First-principles data

compound & symmetry & system & functional & conduction band minimum below the vacuum level [eV] \\
\hline
AlAsO4 & P3121 & (10-11) surface, ending in half a plane of Al over AlO, from the bulk band edges & HSE06 & 4.0 \\
BaCaGaF$_{7}$(111) slab & P2/c & outermost layer 4 F, subsurface 3 F, from the bulk band edges & HSE06 & 1.4 \\